Simulation summary

RbLiSrCl4 [P21/m] was studied in r2SCAN+rVV10, where its mean Bader basin volume (Rb) equals 28.6 Å³, its mean Bader basin volume (Li) equals 3.3 Å³, its mean Bader basin volume (Sr) equals 18.8 Å³ and its mean Bader basin volume (Cl) equals 34.6 Å³.